compound, symmetry, case, method, harmonic average of the effective mass of holes over crystal directions [m_0], energy relative to the unstrained structure [meV atom⁻¹], average in-plane stress (tensile positive) [GPa]
MgCd2ZnTe4, I-4, -1% biaxial strain in the (001) plane, PBE, 0.223, 1.024, -0.434